Bi2Fe4O9 (Pbam) was studied in HSE06 hybrid DFT, where its calculated least direct gap equals 3.59 eV and its calculated band gap with spin-orbit coupling equals 3.54 eV. In experiments on it, the band gap is 2.1 eV (approximate value). In experiments on Bi2Fe4O9 (Pbam), the smallest direct gap is 2.8 eV (film, optical). Within r2SCAN meta-GGA, hexagonal Sn3Sc2La3 (P63/mcm) is found to have a resistivity times mean free path along worst axis of 57.5 ×10⁻¹⁶ Ω m² and a spin polarisation of current of 22 %. Within r2SCAN meta-GGA, monoclinic CuSc2Si (P21/m) is found to have a resistivity times mean free path along worst axis of 29.9 ×10⁻¹⁶ Ω m² and a spin polarisation of current of 34 %. Within r2SCAN meta-GGA, IrPt3Sn4 (P2/m) is found to have a formation energy of -0.53 eV/atom. tetragonal CuTiHf (I4mm) was studied in r2SCAN meta-GGA, where its formation energy equals -0.12 eV/atom. Within r²SCAN+U, monoclinic Cr2CeRbO8 (C2/m) is found to have a calculated band gap of 0.24 eV. Within r2SCAN meta-GGA, tetragonal Ru5Ti4Zr (P4/mmm) is found to have a mean interband ε2 from 800 to 2500 nm of 20. Within r²SCAN+rVV10, monoclinic La3CsCCl6 (C2/m) is found to have an electrons per atom (filled shells, Cs 5p) of 6.0, a band centre from the valence band top (filled shells, Cs 5p) of -10.59 eV, an electrons per atom (filled shells, La 5d) of 1.7, a band centre from the valence band top (filled shells, La 5d) of -4.17 eV, an electrons per atom (filled shells, La 4f) of 0.2 and a band centre from the valence band top (filled shells, La 4f) of -3.93 eV. Within r2SCAN meta-GGA, orthorhombic TaZrSi (Pnma) is found to have a volume of 17.9 Å³/atom. tetragonal Ir2Mg9Sr (I41/amd) was studied in r2SCAN meta-GGA, where its reflectance (450 nm) equals 64 %, its reflectance (550 nm) equals 64 %, its reflectance (633 nm) equals 64 % and its reflectance (650 nm) equals 64 %. monoclinic In3Hf4Y2N3 (C2/c) was studied in r2SCAN meta-GGA, where its electrons per atom (filled shells, In 5p) equals 2.3, its band centre from the Fermi level (filled shells, In 5p) equals -2.98 eV, its electrons per atom (filled shells, N 2p) equals 4.0 and its band centre from the Fermi level (filled shells, N 2p) equals -5.30 eV. Within r²SCAN+U shifted to the HSE06 gap, MnVF5 (C2/c) is found to have an onset of direct absorption at 1 per μm of 4.56 eV, a calculated onset above band gap of 1.11 eV, an onset of direct absorption at 10 per μm of 5.63 eV, a direct absorption at 589 nm of 0.00 per μm and an efficiency of an ideal solar cell 0.5 μm thick by direct absorption of 0.3 %. Within r²SCAN+U shifted to the HSE06 gap, triclinic NH6FeAs2O8 (P-1) is found to have a refractive index at 589 nm (at 33° from c) of 1.74, a refractive index at 589 nm (at 53° from a) of 1.78 and a refractive index at 589 nm (at 26° from b) of 1.83. η-Ni6W6C was studied in r2SCAN meta-GGA, where its field gradient Vzz (W) equals 7.84 ×10²¹ V/m², its field gradient's asymmetry (W) equals 0.88 and its field gradient Vzz (C) equals 0.00 ×10²¹ V/m². triclinic MgFe4P4O16 (P-1) was studied in r²SCAN+U, where its formation energy equals -2.24 eV/atom. tetragonal In2Sr2Ba (P4/mbm) was studied in r2SCAN meta-GGA, where its interband ε2 (3 eV) equals 3.6 and its interband ε2 (5 eV) equals 4.3.